Calculated properties

Crystal & Symmetry & Case & Method & Remark & Result \\
\hline
antipolar Pbca ZrO$_{2}$ with a cation-site Sr fraction of 3.12% and O-site vacancy fractions of 1.56% compensating plus 3.12% uncompensated & - & σ = 0, single SQS configuration, Zr$_{31}$SrO$_{61}$ & r2SCAN+rVV10 & - & CN_eff(Sr) 5.7; mean bond distance of Sr to its bonded neighbours 2.463 Å; CN_eff(Zr) 6.5; mean bond distance of Zr to its bonded neighbours 2.145 Å; CN_eff(O) 3.4; mean bond distance of O to its bonded neighbours 2.145 Å \\
reaction CoCp(CO)2(g) + 2 SiH3N(CH3)2(g) → CoSi2(s) + CpH(g) + 2 HN(CH3)2(g) + 2 CO(g) + 3/2 H2(g) & - & - & optB88-vdW//rev-vdW-DF2 & this method missed its lab check, putting depositions too far uphill & E$_{elec}$(products) − E$_{elec}$(reactants) 0.81 eV; reaction free energy at 200 °C with each gas at 1 bar -1.27 eV; reaction free energy at 300 °C with each gas at 1 bar -1.70 eV; reaction free energy at 400 °C with each gas at 1 bar -2.13 eV \\
nitrided SiO$_{2}$ layer on the basal faces of 4H-SiC & - & C atom (bonded to 3 Si at 1.79 to 1.83 Å; 0.0 Å from the defect's centre; 0.9 Å into the 4H-SiC from the interface at the C face (000-1) of 4H-SiC) at a C dangling bond (backed by three Si) (charge -1; 0.9 Å into the 4H-SiC from the interface at the C face (000-1) of 4H-SiC) in a stack & r2SCAN ΔSCF on HSE06 geometries & atoms' shifts narrowly missed their lab check; one small model of the interface & ΔE$_{B}$(C 1s) relative to the same atom in the defect-free system -2.30 eV \\
quartz (SiO$_{2}$) & P3$_{2}$21 & zirconium at the silicon position complexed with sulfur at the oxygen position (Zr$_{Si}$–S$_{O}$), total magnetic moment 0 μB for q = 0 and 1 μB for q = -1 & hybrid DFT (HSE06) & such values missed their lab check & free-to-bound emission linewidth at 0 K (hole capture in charge state -1) 0.57 eV \\
amorphous Ga-Zn-O with Ga:Zn = 1:5 & - & O atom (neighbours Zn at 1.98 Å (which has 4 O), Zn at 2.02 Å (4 O), Zn at 2.10 Å (3 O), Zn at 2.16 Å (4 O), Zn at 2.30 Å (4 O); 2.86 Å from the defect) at an O vacancy (charge 0; the missing O was bonded to 4 Zn; nearest metals Zn at 1.5 Å, Zn at 1.5 Å, Zn at 1.9 Å, Zn at 2.4 Å and Zn at 3.4 Å) & DFT (r2SCAN) & such values missed their lab check; a learned potential made the glass & ¹⁷O quadrupole coupling C_Q (eQV_zz/h) -1.72 MHz; EFG tensor asymmetry 0.74 \\
ordered Hf$_{0.5}$Zr$_{0.5}$O$_{2}$ & Pc & sulfur at the oxygen position (S$_{O}$), 2Hf+1Zr-coordinated O site (mean 2.11 Å), net spin polarization 1 μB in the +3 charge state and 0 μB in the +2 charge state, +2 state taken in its metastable configuration & HISS & one charge is never the lowest (negative U); the carrier changes its orbital on the way; the host also self-traps holes; such barriers missed their lab check, and real ones can be far lower & non-radiative hole-capture barrier by Marcus theory, starting from charge state +2 0.01 eV \\
aqueous cleavage of the Al-O bond of Al(OH)2(H2O)-OSi(OH)3 (a cluster model of a silicate of Al) by oxalic acid & - & 3 additional explicit H₂O, etchant at 1 mol L⁻¹, path starting with binding of the new group at the metal center & ωB97M-V/SMD//B3LYP-D4 & this method missed its lab check; includes the metal's uptake of water; the metal may hold too few waters; forms with a further bridge, which can be much lower, were left out & electronic energy change from the separated reactants to the first transition state (forming the Al-O bond) -84.1 kJ mol⁻¹ \\
the aqueous cleavage of the Si-N bond of Si(NH2)2(OH)-NHSiH3 (a cluster model of silicon nitride) by OH⁻ & - & 4 further explicit waters, etchant at 1 mol/L, associative path & r2SCAN-D4/SMD//B3LYP-D4 & this method missed its lab check & ΔG$_{RC}$ relative to isolated reactants (T = 25 °C) -9.5 kJ mol⁻¹; ΔG‡(TS1) vs. separated reactants (Si–O formation, 25 °C) 46.5 kJ mol⁻¹; free energy of intermediate 1 (adduct) at 25 °C with respect to the separated reactants 16.2 kJ mol⁻¹; Gibbs free energy of the second transition state (H transfer) relative to the separated reactants at 25 °C 23.6 kJ mol⁻¹; Gibbs free energy of the second intermediate (adduct) relative to the separated reactants at 25 °C -4.8 kJ mol⁻¹; Gibbs energy ΔG at 25 °C of the third intermediate (an adduct) referenced to infinitely separated reactants 32.7 kJ mol⁻¹ \\
the reaction AlH(CH3)2* → Al(CH3)2* + H* on Al-terminated γ-TiAl(110) precovered with 3.7 CH3CH(CH3)O per nm² & - & 1.37 nm² cell & harmonic transition-state theory on r2SCAN+rVV10//rev-vdW-DF2 & the same calculation in rev-vdW-DF2 missed its lab check on clean surfaces' barriers; the layer rearranges into a higher form than its reference, and a lower one may exist; the search may have missed a lower arrangement of the layer; the barrier may be far too high, as the top wasn't joined to the reactant; no saddle, as the path falls straight to the products; the slab's lower magnetic state isn't used; further bonds break past the saddle & log10 of the reverse rate constant in s⁻¹ at 300 °C, per site at unit coverages -0.3 \\
NiSi$_{2}$ & Fm$\bar{3}$m & randomly placed Co atoms on Ni sites, concentration 9% on the nickel sublattice, 2.9 per 100 sites overall, frozen ions, orientationally averaged & PBEsol + Kubo-Greenwood & over 15% unsure, as the sampled cells differ; the extrapolation to zero broadening is over 20% unsure; may be somewhat high, as the method gives the perfect crystal a resistivity too & ρ$_{res}$ 4.8 μΩ·cm; residual resistivity per unit defect concentration 1.7 μΩ cm per % of sites \\
β-Si$_{3}$N$_{4}$ & - & carbon at the nitrogen position complexed with boron at the silicon position (C$_{N}$–B$_{Si}$), N site surrounded by 3 Si atoms averaging 1.73 Å away, m$_{tot}$(q = 0) = 0 μB, m$_{tot}$(q = -1) = 1 μB & hybrid DFT (HSE06) & such values missed their lab check & Franck–Condon relaxation energy in charge state 0 after a vertical transition from charge state -1 0.89 eV; Huang–Rhys factor in charge state 0, starting from the geometry of charge state -1 14; accepting-mode phonon energy ħΩ for charge state 0, along the 0/-1 configuration coordinate 56 meV; Franck–Condon relaxation energy in charge state -1 after a vertical transition from charge state 0 3.46 eV; Huang–Rhys factor in charge state -1, starting from the geometry of charge state 0 71; accepting-mode phonon energy ħΩ for charge state -1, along the 0/-1 configuration coordinate 47 meV \\
Te diffusion in bulk fcc Rh & - & - & RPBE & the same calculation in r2SCAN missed its lab check & Q$_{d}$, including any defect formation 2.91 eV \\
hydroxyl-covered (0001) face of alpha-Al$_{2}$O$_{3}$ with 15.3 bridged OH groups/nm² & - & band of the Al-O stretch of OH bonded to two Al (one mode per cell) at the reacting site after the step O-HfCl3* + H2O → O-HfCl2(OH)* + HCl (earlier: HfCl4 binds at O-H and loses Cl as HCl), 1.4 nm² per periodic cell & DFT (PBEsol) & such values missed their lab check in r2SCAN+rVV10; the product may have lower forms; less sure, as it couples to atoms that were held & vibrational frequency in the harmonic approximation 692 cm-1 \\
anatase TiO2 & I41/amd & Ge on Ti's site, net spin 1 μB at charge +1 and 0 μB at charge 0 & HSE06 + one-dimensional multiphonon theory & the host also self-traps holes; from an extrapolated curve; such values missed their lab check badly, and real capture can be far faster & σ$_{p}$(T = 300 K) for direct multiphonon capture of a hole at a defect of charge 0 3.2e-15 cm²; σ$_{p}$(T = 150 K) for direct multiphonon capture of a hole at a defect of charge 0 3.3e-15 cm²; σ$_{p}$(T = 450 K) for direct multiphonon capture of a hole at a defect of charge 0 3.5e-15 cm²; C$_{p}$ (300 K, direct multiphonon capture, defect charge q = 0 before capture) 3.1e-08 cm³/s; activation energy of the hole capture cross section near 300 K for charge state 0 0.00 eV \\
association complex formed by TaH(CH$_{3}$)$_{3}$Cl and AlH$_{3}$ in the gas phase before they exchange ligands to yield TaH$_{2}$(CH$_{3}$)$_{3}$ and AlH$_{2}$Cl & - & spin multiplicity 1 & ωB97M-V//ωB97X-D3(BJ) & not checked against measurements & enthalpy minus the summed enthalpies of the isolated reactants, all at 298 K -125.5 kJ mol⁻¹ \\
amorphous In-Ga-Zn oxide (In:Ga:Zn = 5:1:6) & - & Zn atom (bonded to 4 O; 3.94 Å from the defect) at an O vacancy holding one H (charge -1; as H on metal; the missing O was bonded to 4 In; nearest metals In at 1.5 Å, In at 2.1 Å, In at 2.2 Å, In at 2.5 Å and Zn at 3.7 Å) & HSE06 on r2SCAN geometries & such values missed their lab check; a learned potential made the glass; it may ionize in a larger cell; metals trap two of the electrons, and in HSE06 such forms are almost never as stable as charge +1 & nuclear quadrupole coupling constant C_Q of ⁶⁷Zn 24.8 MHz \\